tetragonal Sn2Co2Ca (I4/mmm)
functional: PBEsol+SOC
N(E) within ~0.2 eV of EF: 0.659 states/eV per atom

Ag2RhMg3, (101) film, about 9 Å thick (on the ordered crystal's own axes), with Cd for the outermost Ag
functional: HSE06
remark: doubtful
N(E) within ~0.2 eV of EF: 0.290 states/eV per atom

monoclinic IrHgCl6 (C2)
functional: rev-vdW-DF2
N(E) within ~0.2 eV of EF: 0.856 states/eV per atom
spin polarization around the Fermi energy: -13.80 %
maximum site-projected spin moment: 0.208 μ_B

tetragonal Ir3Sc2Y (P4/mmm), (110) surface plane, 9.2 Å film
functional: r2SCAN
remark: doubtful
N(E) within ~0.2 eV of EF: 0.610 states/eV per atom

monoclinic InZr3C (C2/m), (100) surface plane, 9.7 Å film
functional: SG4
N(E) within ~0.2 eV of EF: 0.837 states/eV per atom

CaZrP (P4/nmm), (100) surface, 6.2 Å film
functional: HSE06
N(E) within ~0.2 eV of EF: 0.536 states/eV per atom

La3Zn2Al (P4/mmm)
functional: PBEsol
N(E) within ~0.2 eV of EF: 0.996 states/eV per atom
G_VRH: 26.12 GPa
VRH Young's modulus: 67.15 GPa
elastic constant C11: 70.95 GPa
elastic constant C12: 40.06 GPa
elastic constant C13: 44.23 GPa

rhombohedral Mn7Zr6 (R-3m), (10-11) surface plane, 8.4 Å film
functional: HSE06
remark: doubtful: the cells may be in different spin or electronic states, so their differences needn't come from the stated change
N(E) within ~0.2 eV of EF: 0.694 states/eV per atom

monoclinic AgPdF4 (C2/m), (100) surface plane, 10.7 Å film
functional: PBEsol
N(E) within ~0.2 eV of EF: 0.346 states/eV per atom

monoclinic Bi2In3Sr2 (C2/m)
functional: N12
N(E) within ~0.2 eV of EF: 0.498 states/eV per atom

orthorhombic InAuHf (Cmcm), (001) surface plane, 6.8 Å film
functional: r²SCAN+SOC
N(E) within ~0.2 eV of EF: 0.605 states/eV per atom

Zr8Si (I4/mmm), (001) surface, 6.3 Å film
functional: r2SCAN
N(E) within ~0.2 eV of EF: 1.095 states/eV per atom